Computed values

Within GLLB-SC, tetragonal KHf2N3 (I4/mmm, No. 139) is found to have a calculated difference between the direct and fundamental band gaps (GLLB-SC) of 0.00 eV.
Within G0W0@r2SCAN (with r2SCAN's spin-orbit coupling added), monoclinic SnIrBr5 (P21, No. 4) is found to have a calculated direct bandgap Eg,dir (G0W0 with SOC) of 3.36 eV and a smallest vertical gap minus band gap by single-shot GW including spin-orbit effects of 0.07 eV.
VO (Cmcm) was studied in r2SCAN+U, where its E_form equals -2.09 eV atom⁻¹. Experiment gives VO (Fm-3m) a formation enthalpy of -100 kcal/mol (298 K).
orthorhombic Mg5BeAl8Si6C15 (Cmcm, No. 63) was studied in LDA, where its V/N equals 10.5 Å³/atom.
Within r2SCAN, the point defect N_i in orthorhombic Hf2Ni3 (Cmcm, No. 63) (remark: in a cell of 20 atoms) is found to have a N–host binding energy for a single guest atom of 2.30 eV and a volume occupied by a single inserted N atom of 4.0 Å³.
A (110)-oriented surface of cubic TcGe (P213, No. 198) was studied in r2SCAN, where its surface energy per unit area equals 1.92 J/m².
Within r2SCAN, tetragonal PtCuAl4 (P4/mmm, No. 123) is found to have an E_form of -0.59 eV atom⁻¹.
Within the RPA on parting layers (on PBEsol's orbitals, with r2SCAN+rVV10's spacing and relaxation), rhombohedral NaSnP (R3m, No. 160) is found to have an ACFDT-RPA exfoliation energy E_exf of 63.8 meV Å⁻².
Within HSE06, tetragonal Ag2BeSiSe4 (I-4, No. 82) (carriers: holes) is found to have a smallest eigenvalue of the hole effective mass tensor (HSE06, spin-orbit interaction neglected) of 0.83 m0, a maximum directional hole effective mass (HSE06, without spin–orbit coupling) of 0.94 m0, an assured hole DOS mass mdh calculated with the HSE06 hybrid functional neglecting spin–orbit coupling of 0.78 m0, a non-SOC HSE06 hole complexity factor of 1.8, an assured hole Fermi surface complexity factor (HSE06, without SOC) of 1.1 and a non-SOC HSE06 minimum direct energy separation between VB and VB−1 near the valence band top of 0.26 eV.
A (110)-oriented surface of monoclinic LiRhSi2O6 (C2/c, No. 15) was studied in r2SCAN, where its ionization potential equals 7.37 eV.
Within r2SCAN, zircon-type GdCrO4 is found to have a bulk modulus B0 of 131 GPa.
Within r2SCAN, hexagonal Sc4SiN3 (P63/mmc, No. 194) is found to have a crystal elongation from the Wulff construction of 1.61, a particle flatness (Wulff model) of 1, an area fraction of the dominant facet family in the Wulff shape of 55 %, an area-averaged γ of the equilibrium crystal shape (ECS) of 1.74 J/m², a ΔEf (5 nm particle) of -1.593 eV atom⁻¹ and a degree of sphericity of the equilibrium crystal habit of 0.91.
Within HSE06, BaBi2Ru8O24 (Cm) is found to have a calculated minimum direct energy gap of 1.97 eV.
A (001)-oriented surface of tetragonal Cs2Cu6P5 (I4/mmm, No. 139) was studied in r2SCAN, where its surface energy per unit area equals 0.33 J/m².
tetragonal Ti3Si (P42/n, No. 86) was studied in r2SCAN, where its bulk modulus B0 equals 133 GPa.
Within r2SCAN, tetragonal Cs2MgBr2Cl2 (I4/mmm, No. 139) is found to have a D_calc of 3.66 g/cm³, an energy above the convex hull of competing phases of 2 meV/atom and an E_coh per atom of 3.31 eV atom⁻¹.